DFT-r2SCAN gives Ni<sub>9</sub>Au<sub>2</sub>O<sub>13</sub> (Cm) a volume per atom of 10.9 Å3/atom.
DFT-r2SCAN gives Co<sub>13</sub>Ge<sub>3</sub> (Pm-3m) a volume per atom of 11.3 Å3/atom.